Simulation summary

Q: What does optPBE-vdW give for BaPt2Si in Pmmn, no. 59 (cell parameters taken from BaCo2Si)?
A: The density of states within about 0.2 eV of the Fermi energy is 0.419 states/eV per atom.

Task: estimate the HSE06 result for RuAl2 in Cmcm.
Answer: density of states within about 0.2 eV of the Fermi energy 0.239 states/eV per atom, G_VRH 99.04 GPa, Young's modulus (Voigt–Reuss–Hill average) 251.7 GPa, ΔE relative to Fddd 94.00 meV per atom, VRH Poisson's ratio 0.270 and longitudinal wave speed cL in a polycrystal 7.076 km/s

Q: What does PBEsol+SOC give for EuAuTeF in P4/nmm, no. 129?
A: The density of states within about 0.2 eV of the Fermi energy is 1.029 states/eV per atom, the maximum site-projected spin moment is 6.571 Bohr magnetons and the maximum absolute local orbital moment is 0.167 Bohr magnetons.

Q: What does AM05 give for CaPdAlGe in R3m, no. 160?
A: The density of states within about 0.2 eV of the Fermi energy is 0.519 states/eV per atom and the avg. Fermi velocity vF is 5.058 10⁵ m/s.

Task: estimate the rVV10 result for CrFeH in Pmma, no. 51 (-0.75% (100) biaxial strain).
Answer: density of states within about 0.2 eV of the Fermi energy 0.773 states/eV per atom

Q: What does LDA (VWN) give for Sc5IrIn4 in P4/mmm, no. 123 (+0.5% (001) biaxial strain)?
A: The density of states within about 0.2 eV of the Fermi energy is 0.833 states/eV per atom.

Q: What does PBEsol give for FeCoNi2 in I4/mmm, no. 139 (+2.4% (001) biaxial strain)?
A: The density of states within about 0.2 eV of the Fermi energy is 0.788 states/eV per atom, the avg. Fermi velocity vF is 3.010 10⁵ m/s, the spin polarization near EF is -61.69 %, the maximum site-projected spin moment is 2.744 Bohr magnetons, the strain energy per atom is 11.46 meV per atom and the half-trace of the in-plane stress tensor (compression negative) is 7.050 GPa.

Q: What does PBEsol give for Hf2Ti2In in Pmmm (-1% biaxial strain in the (001) plane)?
A: The density of states within about 0.2 eV of the Fermi energy is 1.331 states/eV per atom and the half-trace of the in-plane stress tensor (compression negative) is -1.258 GPa.

Q: What does MVS give for VRe in P2_1/m, no. 11 (applied [010]–[100] shear of +1.5%)?
A: The density of states within about 0.2 eV of the Fermi energy is 0.517 states/eV per atom and the avg. Fermi velocity vF is 5.373 10⁵ m/s.

Q: What does AM05 give for IrBi2 in C2/m, no. 12?
A: The density of states within about 0.2 eV of the Fermi energy is 0.515 states/eV per atom.

Task: estimate the r2SCAN result for Fe3Co3Pt2Ni2 in Pm.
Answer: density of states within about 0.2 eV of the Fermi energy 0.616 states/eV per atom, spin polarization near EF -61.37 % and maximum site-projected spin moment 3.023 Bohr magnetons

Q: What does r2SCAN give for AcRuCoO6 in P312, no. 149?
A: The density of states within about 0.2 eV of the Fermi energy is 0.390 states/eV per atom, the spin polarization near EF is 99.99 % and the maximum site-projected spin moment is 1.666 Bohr magnetons.

Q: What does PBEsol give for CoIr3Ge2 in P-6m2 (on the lattice of PtIr3Ge2)?
A: The density of states within about 0.2 eV of the Fermi energy is 0.672 states/eV per atom.

Task: estimate the PBEsol result for Ag4Hg5Al in P4/mmm.
Answer: density of states within about 0.2 eV of the Fermi energy 0.285 states/eV per atom

Task: estimate the HSE06 result for La3Te4 in R-3m, no. 166 (cell parameters taken from La3Se4).
Answer: density of states within about 0.2 eV of the Fermi energy 0.276 states/eV per atom

Task: estimate the HSE06 result for CaCuAsF in P4/nmm, no. 129 (uniaxial strain ε = -0.5% along [100]).
Answer: density of states within about 0.2 eV of the Fermi energy 0.177 states/eV per atom, strain energy per atom 0.113 meV per atom and σ (uniaxial, tension positive) -0.306 GPa